Calculated properties

PBEsol ΔSCF on r2SCAN+rVV10 geometries gives an F atom (bonded to B, and to Ru of the surface) of intact adsorbed BF3 on (2×2)-O_hcp/Ru(0001) at θ_O = 0.25 (adsorption density 0.99 nm⁻²) (remark: not checked against measurements) a core-level F 1s binding-energy shift (relative to F bonded to B in gaseous BF3, after adding the adsorbate-free surface's work function) of -4.60 eV.
r2SCAN ΔSCF on r2SCAN+rVV10 geometries gives an F atom (bonded to P; accepting 2 H bonds from O; one of 4 alike) of intact adsorbed PF5 on (0001)-oriented α-Al2O3 with its surface hydroxylated to 15.3 bridging OH per nm² (adsorption density 0.73 nm⁻²) (remark: not checked against measurements; at best metastable, as a reacted form is lower; a bond of the surface opens) a core-level F 1s binding-energy shift (relative to F bonded to P in gaseous PF5, 1.54 Å from its heavy neighbour) of -4.39 eV, an initial-state part of the F 1s shift (relative to F bonded to P in gaseous PF5, 1.54 Å from its heavy neighbour) of -2.98 eV and a final-state (screening) part of the F 1s shift (relative to F bonded to P in gaseous PF5, 1.54 Å from its heavy neighbour) of -1.41 eV.
PBEsol ΔSCF on r2SCAN geometries gives the F–Al complex (F_O–Al_Ti) in anatase (titania) (charge 0, atom: F with 1 Al at 1.91 Å, 2 Ti at 2.09 to 2.26 Å and 1 O at 2.42 Å, part of the defect) (remark: such values missed their lab check, which had only other elements) a core-level F 1s binding-energy shift (relative to F on O's site at charge +1) of 0.03 eV.
r2SCAN ΔSCF on r2SCAN+rVV10 geometries gives an F atom (in F5W; bonded to W, and to Hf of the surface; F-W 2.10 Å, F-surface Hf 2.13 Å; one of 2 alike) of the adsorbed product of the step O-H* + WF6 → O-WF5* + HF on hydroxylated (-111) surface of monoclinic HfO2 with 2.3 terminal and 2.3 bridging OH groups per nm² (adsorption density 0.76 nm⁻²) (remark: not checked against measurements; the product may have lower forms) a core-level F 1s binding-energy shift (relative to F bonded to W in gaseous WF6) of -3.52 eV, an initial-state part of the F 1s shift (relative to F bonded to W in gaseous WF6) of -2.26 eV and a final-state (screening) part of the F 1s shift (relative to F bonded to W in gaseous WF6) of -1.26 eV.
r2SCAN ΔSCF on r2SCAN+rVV10 geometries gives an F atom (bonded to C of the surface) of reacted ClF3 (split into ClF (with no bond to the surface), CH3F (with CH3 from the slab, with no bond to the surface) and F (on Si)) on α-cristobalite-type SiO2(101) with 4.9 CH3/nm² attached to surface silicon atoms (adsorption density 0.61 nm⁻²) (remark: not checked against measurements; other products may be lower) a core-level F 1s binding-energy shift (relative to F bonded to Cl in gaseous ClF3, the mean over its unlike such atoms) of -1.72 eV, an initial-state part of the F 1s shift (relative to F bonded to Cl in gaseous ClF3, the mean over its unlike such atoms) of -2.03 eV and a final-state (screening) part of the F 1s shift (relative to F bonded to Cl in gaseous ClF3, the mean over its unlike such atoms) of 0.31 eV.
PBEsol ΔSCF on r2SCAN+rVV10 geometries gives an F atom (bonded to C; F-C 1.35 Å; one of 4 alike) of intact adsorbed hexafluorobutadiene on pristine rhodium (111) substrate (adsorption density 1.01 nm⁻²) (remark: not checked against measurements) a core-level F 1s binding-energy shift (relative to F bonded to C in gaseous C4F6, 1.31 Å from its heavy neighbour, after adding the adsorbate-free surface's work function) of -4.04 eV.
r2SCAN ΔSCF on r2SCAN+rVV10 geometries predicts that an F atom (bonded to 3 Cu of the surface; one of 2 alike) of reacted XeF2 (split into Xe (with no bond to the surface) and 2 × F (on Cu)) on bare Cu(111) (coverage 1.14 per nm²) (remark: not checked against measurements; other products may be lower) has a core-level F 1s binding-energy shift (relative to F bonded to Xe in gaseous XeF2, after adding the adsorbate-free surface's work function) of -3.43 eV, an initial-state part of the F 1s shift (relative to F bonded to Xe in gaseous XeF2, after adding the adsorbate-free surface's work function) of -0.39 eV and a final-state (screening) part of the F 1s shift (relative to F bonded to Xe in gaseous XeF2, after adding the adsorbate-free surface's work function) of -3.04 eV.
r2SCAN ΔSCF gives the vacancy–F complex (V_O–F_O) in monoclinic zirconium dioxide (charge -1, on the O site with 4 Zr at 2.15 to 2.27 Å and the O site with 3 Zr at 2.05 to 2.16 Å, atom: F with 3 Zr at 2.13 to 2.28 Å and 3 O at 2.54 to 2.71 Å, part of the defect) (remark: such values missed their lab check, which had only other elements) a core-level F 1s binding-energy shift (relative to F on O's site at charge +1) of -0.65 eV, an initial-state part of the F 1s shift (relative to F on O's site at charge +1) of -0.51 eV and a final-state (screening) part of the F 1s shift (relative to F on O's site at charge +1) of -0.14 eV.
PBEsol ΔSCF on r2SCAN+rVV10 geometries predicts that an F atom (bonded to Si of the surface; accepting an H bond from O; one of 2 alike) of reacted XeF2 (split into Xe (with no bond to the surface) and 2 × F (on Si)) on Si(100)-(2×1), with one OH and one H on each dimer, and every OH on the same side of the row (coverage 0.85 per nm²) (remark: not checked against measurements; other products may be lower) has a core-level F 1s binding-energy shift (relative to F bonded to Xe in gaseous XeF2) of -1.50 eV.
PBEsol ΔSCF on r2SCAN+rVV10 geometries gives an F atom (in a molecule with no bond to the surface; bonded to H; donating an H bond to O) of intact adsorbed HF on bare a-InGaZnO4 (adsorption density 0.86 nm⁻²) (remark: not checked against measurements; one small patch, and a learned potential made the glass; at best metastable, as a reacted form is lower) a core-level F 1s binding-energy shift (relative to F bonded to H in gaseous HF) of -3.68 eV.
HSE06 ΔSCF on r2SCAN geometries predicts that the vacancy–F complex (V_Mg–F_O) in magnesia (charge -1, atom: F with 5 Mg at 2.06 to 2.18 Å, part of the defect) (remark: such values missed their lab check, which had only other elements) has a core-level F 1s binding-energy shift (relative to F on O's site at charge +1) of -1.24 eV.
PBEsol ΔSCF on r2SCAN geometries predicts that the N–F complex (N_S–F_S) in molybdenite (molybdenum disulphide) (space group P63/mmc) (2H polytype, at the measured lattice, charge 0, atom: F with 3 Mo at 2.27 Å and 1 N at 2.41 Å, part of the defect) (remark: such values missed their lab check, which had only other elements) has a core-level F 1s binding-energy shift (relative to F on S's site at charge -1) of 1.17 eV.